Calculated properties

Crystal; System; Theory; Result
gaseous HfCl3(OPh); name: trichloro(phenoxo)hafnium; ωB97X-D3(BJ); "net Hirshfeld charge on the Hf atom 0.72 e; Hirshfeld charge per Cl atom -0.19 e; Hirshfeld charge on the phenoxo ligand -0.15 e"
gaseous Hf(NEtMe)4⁺; doublet, cation of: tetrakis(ethylmethylamido)hafnium (TEMAH); ωB97X-D3(BJ); "net Hirshfeld charge on the Hf atom 0.69 e; least positive Hirshfeld charge on one ethylmethylamido ligand -0.03 e; most positive Hirshfeld charge on one ethylmethylamido ligand 0.40 e; Hirshfeld spin population on the Hf atom 0.01; lowest Hirshfeld spin population on one ethylmethylamido ligand 0.01; highest Hirshfeld spin population on one ethylmethylamido ligand 0.93"
gaseous Hf(NMe2)4⁺; doublet, cation of: tetrakis(dimethylamido)hafnium (TDMAH); ωB97X-D3(BJ); "net Hirshfeld charge on the Hf atom 0.72 e; minimum q_Hirshfeld among the NMe₂ ligands -0.04 e; maximum dimethylamido ligand charge (Hirshfeld) 0.39 e; Hirshfeld spin population on the Hf atom 0.00; lowest integrated Hirshfeld spin density on a dimethylamido (NMe2) ligand 0.01; highest dimethylamido-group spin population (Hirshfeld) 0.92"
gaseous HfCl4(py)⁺; doublet, cation of: tetrachloro(pyridine)hafnium; ωB97X-D3(BJ); "net Hirshfeld charge on the Hf atom 0.67 e; least positive Hirshfeld partial charge among the chlorine atoms -0.10 e; highest q_Hirshfeld among the Cl atoms 0.06 e; Hirshfeld charge on the pyridine ligand 0.46 e; Hirshfeld spin population on the Hf atom 0.01; lowest Hirshfeld atomic spin density among the Cl atoms 0.00"
gaseous HfCp(OH)⁻; doublet, anion of: (cyclopentadienyl)(hydroxo)hafnium; ωB97X-D3(BJ); "net Hirshfeld charge on the Hf atom -0.12 e; Hirshfeld partial charge on the cyclopentadienyl (Cp) ligand -0.56 e; Hirshfeld charge on the OH ligand -0.32 e; Hirshfeld spin population on the Hf atom 0.79; Hirshfeld spin density on the cyclopentadienyl ligand 0.22; spin population (Hirshfeld) of the hydroxido ligand 0.00"
gaseous HfBr(NMe2)3⁺; doublet, cation of: bromotris(dimethylamido)hafnium; ωB97X-D3(BJ); "net Hirshfeld charge on the Hf atom 0.71 e; net Hirshfeld charge on the Br atom -0.15 e; minimum q_Hirshfeld among the NMe₂ ligands 0.00 e; maximum dimethylamido ligand charge (Hirshfeld) 0.42 e; Hirshfeld spin population on the Hf atom 0.00; Hirshfeld spin population on the Br atom 0.01"
gaseous HfMe3⁺; singlet, cation of: trimethylhafnium; ωB97X-D3(BJ); "net Hirshfeld charge on the Hf atom 1.13 e; net charge on each methyl ligand from Hirshfeld population analysis -0.05 e"
gaseous HfOBr2⁻; doublet, anion of: dibromooxohafnium; ωB97X-D3(BJ); "net Hirshfeld charge on the Hf atom 0.28 e; net Hirshfeld charge on the O atom -0.57 e; Hirshfeld charge per Br atom -0.35 e; Hirshfeld spin population on the Hf atom 0.93; Hirshfeld spin population on the O atom 0.00; unpaired spin population on each bromine from Hirshfeld analysis 0.03"